{"compound": "ordered Cd0.5Zn0.5S0.75Se0.25", "space_group": "Cmm2", "system": "+1.2% uniaxial deformation along [010]", "method": "Stillinger-Weber (force field)", "mean atomic volume [A^3/atom]": 23.1}
{"compound": "Lu2CuAl3", "space_group": "P3m1", "method": "r2SCAN meta-GGA", "mean atomic volume [A^3/atom]": 19.2}
{"compound": "Sr2PdAl2Ga", "space_group": "P-6m2", "method": "GGA-PBEsol", "mean atomic volume [A^3/atom]": 25.2}
{"compound": "Mg2Zn3CdS2Se4", "space_group": "P1", "system": "-3% biaxial strain in the (100) plane", "method": "r2SCAN meta-GGA", "mean atomic volume [A^3/atom]": 22.8}
{"compound": "La3Sc2P4As", "space_group": "Immm", "method": "HSE06 hybrid DFT", "mean atomic volume [A^3/atom]": 24.6}
{"compound": "Nb2GeC MAX phase", "space_group": "P63/mmc", "method": "PET-OMAD-S (machine-learned potential)", "mean atomic volume [A^3/atom]": 14.1}
{"compound": "Li2TaBiO6", "space_group": "R3", "method": "r²SCAN+rVV10", "mean atomic volume [A^3/atom]": 10.9}
{"compound": "Ga3AlAs2Sb2", "space_group": "P3m1", "system": "-1% biaxial strain in the (11-20) plane", "method": "r2SCAN meta-GGA", "mean atomic volume [A^3/atom]": 25.4}
{"compound": "Y2Zr2GeSi", "space_group": "P4mm", "method": "GGA-PBEsol", "mean atomic volume [A^3/atom]": 22.2}
{"compound": "LuFCl2", "space_group": "C2/c", "system": "P = 16 GPa", "method": "BLYP+D3", "mean atomic volume [A^3/atom]": 16.8}
{"compound": "Ba2TlTaO6", "space_group": "Fm-3m", "system": "-0.8% uniaxial strain along [001]", "method": "r²SCANh", "mean atomic volume [A^3/atom]": 14.8}
{"compound": "TaSn", "space_group": "Cmmm", "method": "GGA-PBEsol", "mean atomic volume [A^3/atom]": 22.6}
{"compound": "Mg2Sc2MoWO8", "space_group": "C2/m", "system": "at 5 GPa", "method": "PET-OMat-S (machine-learned potential)", "remark": "not the ground state; doubtful: it relaxed to a cell whose proportions differ from the given one's by over 8%", "mean atomic volume [A^3/atom]": 12.1}
{"compound": "AuGe2SiP4", "space_group": "Fmm2", "method": "SOGGA", "remark": "doubtful: it relaxed to a cell whose proportions differ from the given one's by over 8%", "mean atomic volume [A^3/atom]": 19.5}
{"compound": "ordered Mg0.5Cd0.25Zn0.25O", "space_group": "P-4m2", "system": "P = 2 GPa", "method": "PET-OMat-S (machine-learned potential)", "mean atomic volume [A^3/atom]": 13.1}
{"compound": "ordered Ga0.75Al0.25Sb0.25As0.75", "space_group": "Pm", "method": "r2SCAN meta-GGA", "mean atomic volume [A^3/atom]": 24.2}